DFT results

Mn$_{2}$VO$_{9}$ in P2$_{1}$, #4 by HSE => calculated band gap 1.96 eV